DFT results

Task: estimate the r2SCAN result for ScMn<sub>3</sub>O<sub>6</sub> [P-1].
Answer: formation energy -2.51 eV/atom

Q: What does HSE06 give for SnGeSi<sub>4</sub> [P-3m1] (temperature: 300)?
A: The lattice thermal conductivity along c at 300 K by the Boltzmann equation in HSE06 is 15.71 W/(m K).